DFT results

NH2NH on acac-precovered Ir(211) (1.6 acac/nm²), 1.82 nm² cell, acac: acetylacetonate | rev-vdW-DF2 (remark: the layer rearranges into a higher form than its reference, and a lower one may exist; the layer has a lower arrangement that the search missed; the search may have missed a lower arrangement of the layer) | smallest bond length between N of the adsorbate and Ir of the surface 1.99 Å | max. N-H bond length (adsorbate) 1.05 Å | N–N bond distance in the adsorbate 1.45 Å